Simulation summary

- amorphous InGaZnO4 of low density (5.24 g/cm³), Zn atom (bonded to 5 O; 3.95 Å from the defect) at an O vacancy holding two H (charge 0; as two H on metals; the missing O was bonded to 2 In and 2 Zn; nearest metals In at 1.9 Å, In at 2.2 Å, Zn at 2.3 Å, Zn at 2.3 Å and Ga at 3.4 Å): LAK on r²SCAN geometries (remark: such values missed their lab check; a learned potential made the glass) C_Q (e²qQ/h) of ⁶⁷Zn 13.4 MHz